Calculated properties

MgSnGeO5 (space group Amm2) was studied in rigid-ion Morse (force field), where its cell volume per atom equals 11.8 Å3/atom.
Within PBE0@PBE, substitutional N on the O site (NO) (3-fold site) in Mg2C2O3S3 (space group C2) (1 of 9 replaced) is found to have a theoretical largest spacing between adjacent energy levels near the Fermi level of 2.453 eV, a theoretical energy gap between occupied and unoccupied states of 2.129 eV, a net magnetic moment of the simulation cell (spin only) of 1 Bohr magnetons and a max. atomic spin moment m_s of 0.189 Bohr magnetons.
Within RPBE, the (11-20) surface of HgZnSSe (space group P3m1) (8.1 Å film) is found to have an ionization potential of 5.74 eV.
The (001) surface of LaNiBN (space group P4/nmm) (7.5 Å film) was studied in PET-OMat-S (machine-learned potential), where its specific surface energy equals 0.73 J/m².
The (100) surface of Al5PAs4 (space group Imm2) (4.0 Å film) was studied in GGA-PBE, where its electron affinity equals 3.67 eV.
An isolated sheet of ScGaS3 was studied in GGA-PBE (remark: doubtful), where its electron affinity equals 6.06 eV.
Within MACE-MPA-0 (machine-learned potential), LaYTa2O8 (space group P2) is found to have a G_VRH of 57.47 GPa, an aggregate Young's modulus Y (VRH) of 149.9 GPa, an ω_max(Γ) of the simulation cell of 762.5 cm⁻¹, a mixing enthalpy with respect to P2/c YTaO4 and P2/c LaTaO4 of 10.05 meV/atom, a ν_VRH of 0.304 and a longitudinal wave velocity of the polycrystalline aggregate of 5.259 km s⁻¹.
Within LDA, layered hexagonal AlN (11-20) (space group P63/mmc) (t_film = 8.3 Å) (remark: doubtful: it includes the strain energy of another functional's geometry) is found to have a specific surface energy of 2.36 J/m².